First-principles data

Y2PtPdBi2 (space group R3m) was studied in PBEsol (remark: doubtful), where its G_VRH equals 42.86 GPa, its Hill Young's modulus E_H equals 111.7 GPa, its elastic constant C11 equals 152.5 GPa, its elastic constant C12 equals 64.53 GPa, its elastic constant C13 equals 66.61 GPa and its elastic constant C33 equals 151.8 GPa.
Within PET-OMAD-S (machine-learned potential), ordered AgAl0.25In0.75 (space group P-6m2) is found to have a G_VRH of 19.61 GPa, a Hill Young's modulus E_H of 54.02 GPa, an elastic constant C11 of 85.44 GPa, an elastic constant C12 of 62.45 GPa, an elastic constant C13 of 58.55 GPa and an elastic constant C33 of 149.8 GPa.
Mg2SnGeO6 (space group R3) was studied in MACE-MPA-0 (machine-learned potential), where its G_VRH equals 80.56 GPa, its Hill Young's modulus E_H equals 205.0 GPa, its max. Γ phonon freq. (computed cell) equals 633.5 cm-1, its mixing enthalpy with respect to R-3 MgSnO3 and R-3 MgGeO3 equals 18.55 meV per atom, its Poisson's ratio from the Hill-averaged bulk and shear moduli equals 0.272 and its speed of sound (longitudinal, polycrystalline) equals 7.092 km s⁻¹.
Within Stillinger-Weber (force field), ordered HgTe0.75Se0.25 (space group P-43m) is found to have a G_VRH of 15.23 GPa, a Hill Young's modulus E_H of 41.01 GPa, a max. Γ phonon freq. (computed cell) of 198.0 cm-1, a mixing enthalpy with respect to F-43m HgTe and F-43m HgSe of 5.745 meV per atom, a Poisson's ratio from the Hill-averaged bulk and shear moduli of 0.346 and a speed of sound (longitudinal, polycrystalline) of 2.820 km s⁻¹.